- bare Ru(0001) versus amorphous SiO2 with 4.1 OH per nm², initial uptake of bis(2,4-dimethylpentadienyl)ruthenium after the inhibitor aniline (100 Pa; a full layer wherever it stays), precursor at 10 Pa: transition-state theory on r2SCAN+rVV10 (no better than guessing on published processes) (remark: this method missed its lab check on sticking probabilities; first steps on ideal surfaces, not a film's selectivity; one patch of a glass that a learned potential made; the slab has a lower form; this approach missed its lab check on selectivity; uptake on Ru(0001) may be too high; uptake on SiO2 is rough) log10 of the uptake selectivity for Ru(0001) over SiO2 (ratio of rates) at 150 °C 6.2, log10 of the uptake selectivity for Ru(0001) over SiO2 (ratio of rates) at 250 °C 3.8, log10 of the uptake selectivity for Ru(0001) over SiO2 (ratio of rates) at 350 °C 2.8